Computed values

r2SCAN+rVV10 run on monoclinic HgKSbSe3 (P21/m, No. 11), 121Sb Mössbauer parameters finished: isomeric shift of Sb referred to InSb = -7.10 mm/s, signed quadrupole coupling constant (QCC) of Sb = 6.78 mm/s, principal component of the electric field gradient at the antimony site = -15.5 ×10²¹ V/m², antimony electric field gradient (EFG) asymmetry parameter = 0.01
r2SCAN run on MnSbF4 (I41/amd), 121Sb Mössbauer spectrum finished: isomeric shift of Sb referred to InSb = -9.16 mm/s, signed quadrupole coupling constant (QCC) of Sb = 30.86 mm/s, principal component of the electric field gradient at the antimony site = -70.4 ×10²¹ V/m², antimony electric field gradient (EFG) asymmetry parameter = 0.00
r2SCAN run on tetragonal Zn3Ba2Sb2O2 (I4/mmm, No. 139), 121Sb Mössbauer parameters finished: isomeric shift of Sb referred to InSb = 0.92 mm/s, signed quadrupole coupling constant (QCC) of Sb = -2.39 mm/s, principal component of the electric field gradient at the antimony site = 5.46 ×10²¹ V/m², antimony electric field gradient (EFG) asymmetry parameter = 0.00
r2SCAN run on tetragonal BiPd6Sb (P4/mmm, No. 123), 121Sb Mössbauer parameters finished: isomeric shift of Sb referred to InSb = 0.69 mm/s, signed quadrupole coupling constant (QCC) of Sb = 0.65 mm/s, principal component of the electric field gradient at the antimony site = -1.47 ×10²¹ V/m², antimony electric field gradient (EFG) asymmetry parameter = 0.00